DFT results

[rev-vdW-DF2] elementary step HCOOH* → CHOH* + O* on Cl-covered Mo(110) with 8.9 preadsorbed Cl atoms per nm², surface cell area 1.12 nm² (remark: the layer rearranges into a higher form than its reference, and a lower one may exist): d(O–C) at the transition state for the bond being cleaved = 1.69 Å, abs(ν_imag) at the TS, rigid slab = 196 1/cm, net adsorbate charge at the transition state from Bader analysis = -0.87 e, zero-point energy correction to the forward activation energy = -0.02 eV
[rev-vdW-DF2] surface reaction CFO_ads → CF_ads + O_ads on single-crystal Cu(111): d(O–C) at the transition state for the bond being cleaved = 2.00 Å, abs(ν_imag) at the TS, rigid slab = 408 1/cm, net adsorbate charge at the transition state from Bader analysis = -1.10 e, zero-point energy correction to the forward activation energy = -0.06 eV